CaCrF5 in C2/c, O substituting for F (site 2 of 3), 1 in 20 by HSE06 hybrid DFT → substitutional energy 3.1 eV
monoclinic Cs<sub>2</sub>K<sub>2</sub>NiO<sub>4</sub> in Cm by PBEsol+SOC → N(E) within ~0.4 eV of E<sub>F</sub> 0.640 states/eV per atom, maximum site-projected spin moment 0.847 μB, largest magnitude of the atomic orbital moment μ<sub>L</sub> 0.133 μB